Simulation summary

An O atom (bonded to 1 In and 2 Ga; 2.62 Å from the defect) at an O vacancy holding one H (charge -1; as H on metal; the missing O was bonded to 1 In, 1 Ga and 2 Zn; nearest metals Ga at 2.0 Å, In at 2.1 Å, Zn at 2.3 Å, Zn at 2.4 Å and In at 3.6 Å) in InGaZnO₄ in the amorphous state was studied in r²SCAN (remark: such values missed their lab check; a learned potential made the glass; it may ionize in a larger cell; metals trap two of the electrons, and in HSE06 such forms are almost never as stable as charge +1), where its ¹⁷O C_Q equals 5.30 MHz and its quadrupolar asymmetry equals 0.23.